{"compound": "CuCo2Ti", "space_group": "#156", "method": "MACE-MPA-0 (machine-learned potential)", "Hill shear modulus [GPa]": 55.08, "E_VRH [GPa]": 145.8, "elastic stiffness constant C11 [GPa]": 235.3, "elastic stiffness constant C12 [GPa]": 132.4, "elastic stiffness constant C13 [GPa]": 82.70, "elastic stiffness constant C33 [GPa]": 193.5}